DFT results

compound & functional & remark & result \\
\hline
one H sitting in an O vacancy of amorphous In-Al oxide having In:Al = 2:1 & DD-PBE0 & a learned potential made the glass; not checked against measurements; leaves out levels buried in the valence band; some of its traps are shallow in r2SCAN, and may ionise in a larger cell & standard deviation among sites of the filled Kohn-Sham defect level, charge state -1 0.41 eV \\
interstitial H in a non-crystalline In-Mg-Zn mixed oxide (In:Mg:Zn = 3:1:2 by moles of metal) & r²SCAN & a learned potential made the glass; not checked against measurements; leaves out levels buried in the valence band; some of its traps are shallow in r2SCAN, and may ionise in a larger cell & standard deviation of the filled Kohn-Sham defect-level position over sites, q = -1, as OH beside two trapped electrons 0.25 eV \\
one H sitting in an O vacancy of amorphous In-Nb oxide having In:Nb = 5:1 & DD-PBE0 & a learned potential made the glass; not checked against measurements; leaves out levels buried in the valence band; some of its traps are shallow in r2SCAN, and may ionise in a larger cell & standard deviation among sites of the filled Kohn-Sham defect level, charge state -1 0.45 eV \\